Simulation summary

orthorhombic Co2GePtSi2Ti3 [No. 38] was studied in DFT-r2SCAN (remark: doubtful: it includes the strain energy of another functional's geometry), where its mixing enthalpy with respect to P31m Ti3Co3GeSi2 and P31m Ti3Pt3GeSi2 equals -1.205 meV per atom.